Simulation summary

* Sn3SiGe4 (Amm2, #38), +1% (100) biaxial strain: rev-vdW-DF2 softest optical mode frequency at q = 0 (negative if unstable) 39.65 cm^-1
* Ca8N2Bi2TeSe (Amm2, #38): PBEsol softest optical mode frequency at q = 0 (negative if unstable) 46.08 cm^-1
* aluminium sulphide (Imm2, #44): PBEsol softest optical mode frequency at q = 0 (negative if unstable) 84.90 cm^-1, directionally averaged lattice thermal conductivity κ_L at room temperature 14.31 W m⁻¹ K⁻¹, Tr(κ_L)/3 at room temperature with zero isotopic mass variance 14.47 W m⁻¹ K⁻¹
* Cd3HgSe4 (P-43m, #215): Stillinger-Weber (force field) softest optical mode frequency at q = 0 (negative if unstable) 83.32 cm^-1
* TiMo3S6Te2 (P3m1): HSE06+D3(BJ) softest optical mode frequency at q = 0 (negative if unstable) 23.16 cm^-1
* LaAu2Si2 (I4/mmm, #139): HSE06 softest optical mode frequency at q = 0 (negative if unstable) 61.87 cm^-1
* Rh3Zn2Sb (P-3m1, #164), [11-20] axis strained uniaxially by +3%: PBEsol softest optical mode frequency at q = 0 (negative if unstable) 92.14 cm^-1
* HfPtCuZn (F-43m): PBEsol softest optical mode frequency at q = 0 (negative if unstable) 100.4 cm^-1
* Y2TeSeF2 (C2/m, #12), -0.5% (010) biaxial strain: PBEsol softest optical mode frequency at q = 0 (negative if unstable) 30.15 cm^-1
* CsK2AsO4 (I-42m, #121), P = 2.5 GPa: r2SCAN+D4 softest optical mode frequency at q = 0 (negative if unstable) 58.00 cm^-1, average high-frequency dielectric constant 2.628, direction-averaged n(0) 1.621, Δn (n_e − n_o) -0.001
* TaAs (I41md), +1.5% shear strain between [001] and [110]: r²SCAN softest optical mode frequency at q = 0 (negative if unstable) 124.3 cm^-1
* Sn2TeSe6 (C2/m, #12): rVV10 softest optical mode frequency at q = 0 (negative if unstable) 43.29 cm^-1
* LaFCl2 (C2/c), on the lattice of TbFCl2: PBEsol softest optical mode frequency at q = 0 (negative if unstable) 52.99 cm^-1
* YRhPt (Imma, #74): PBEsol softest optical mode frequency at q = 0 (negative if unstable) 46.18 cm^-1, EPC constant λ 0.520, mean free path l_e of conduction electrons at room temperature 3.629 nm
* Pd2InF8 (C2/m, #12), [010] axis strained uniaxially by +0.5%: PBEsol softest optical mode frequency at q = 0 (negative if unstable) 56.16 cm^-1
* delafossite LaCuO2 (R-3m, #166): MACE-MPA-0 (machine-learned potential) softest optical mode frequency at q = 0 (negative if unstable) 112.0 cm^-1
* Ca4Bi6O13 (Amm2, #38), P = 15 GPa: MACE-MPA-0+D3(BJ) (machine-learned potential) softest optical mode frequency at q = 0 (negative if unstable) 61.43 cm^-1
* SICl (P1, #1): r2SCAN+D3(BJ) softest optical mode frequency at q = 0 (negative if unstable) 29.79 cm^-1
* WPd4 (I4/m, #87): MACE-MPA-0 (machine-learned potential) softest optical mode frequency at q = 0 (negative if unstable) 95.08 cm^-1
* Zr2C (P-31m): HSE06 softest optical mode frequency at q = 0 (negative if unstable) 51.92 cm^-1
* gallium(I) chloride (Cmcm, #63), [001] axis strained uniaxially by -0.8%: PET-OMat-S+D3(BJ) (machine-learned potential) (remark: doubtful: it relaxed to a cell whose proportions differ from the given one's by over 8%) softest optical mode frequency at q = 0 (negative if unstable) 60.24 cm^-1
* In4AlN5 (R3m, #160): PET-OMAD-S (machine-learned potential) softest optical mode frequency at q = 0 (negative if unstable) 52.76 cm^-1, directionally averaged lattice thermal conductivity κ_L at room temperature 47.78 W m⁻¹ K⁻¹, κ_ph(300 K) perpendicular to the c axis 54.60 W m⁻¹ K⁻¹, Tr(κ_L)/3 at room temperature with zero isotopic mass variance 48.10 W m⁻¹ K⁻¹
* K2AlH5 (P4/mmm, #123): PBEsol softest optical mode frequency at q = 0 (negative if unstable) 101.5 cm^-1, average high-frequency dielectric constant 3.062, direction-averaged n(0) 1.750, Δn (n_e − n_o) 0.120
* TaCuNi (P6_3/mmc, #194): PBEsol softest optical mode frequency at q = 0 (negative if unstable) -55.90 cm^-1
* Ba4O3 (P-43m, #215): AM05 softest optical mode frequency at q = 0 (negative if unstable) 79.60 cm^-1
* LiAlC (F-43m, #216): PBEsol softest optical mode frequency at q = 0 (negative if unstable) 537.1 cm^-1, average high-frequency dielectric constant 7.281, direction-averaged n(0) 2.698, Δn (n_e − n_o) 0.000
* In5GaP4Bi2 (P3m1, #156): PBEsol softest optical mode frequency at q = 0 (negative if unstable) 15.07 cm^-1
* wurtzite aluminum monophosphide (P6_3mc, #186), +0.8% (0001) biaxial strain: PBEsol softest optical mode frequency at q = 0 (negative if unstable) 100.2 cm^-1, directionally averaged lattice thermal conductivity κ_L at room temperature 74.44 W m⁻¹ K⁻¹, κ_ph(300 K) perpendicular to the c axis 75.08 W m⁻¹ K⁻¹, κ_L along the c axis at room temperature 73.16 W m⁻¹ K⁻¹, Tr(κ_L)/3 at room temperature with zero isotopic mass variance 74.44 W m⁻¹ K⁻¹; vs experiment: unstrained AlP (zincblende, F-43m): thermal conductivity = 0.9 W/(cm K), thermal conductivity = 90 W/(m K) (298 K)
* Co2FePb (Fm-3m, #225): r²SCAN softest optical mode frequency at q = 0 (negative if unstable) 154.0 cm^-1
* OsRuFe2P8 (C2/m, #12): HSE06 softest optical mode frequency at q = 0 (negative if unstable) 127.7 cm^-1
* GaAlB3N5 (R3m, #160), +1.5% (0001) biaxial strain, out-of-plane dimension fixed: r²SCAN softest optical mode frequency at q = 0 (negative if unstable) 133.1 cm^-1, average high-frequency dielectric constant 4.840, direction-averaged n(0) 2.200, Δn (n_e − n_o) -0.029
* SrGa2P2 (R-3m, #166): optB88-vdW softest optical mode frequency at q = 0 (negative if unstable) 83.09 cm^-1